Calculated properties

WOSCl6 in P1; rev-vdW-DF2; density 3.35 g/cm³
Ca₂RhH₆ in P4/mmm; r²SCAN; density 3.39 g/cm³; energy above competing phases -4 meV/atom; cohesive energy 3.27 eV/atom; states at Fermi level 0.05 per eV per atom
Zn₄SbPI₂ in Pc; r2SCAN+rVV10; density 4.98 g/cm³; energy above competing phases 30 meV/atom; cohesive energy 2.32 eV/atom
PbPa₂ZrO₈ in I4̄; r²SCAN; density 9.11 g/cm³; energy above competing phases 71 meV/atom; cohesive energy 7.02 eV/atom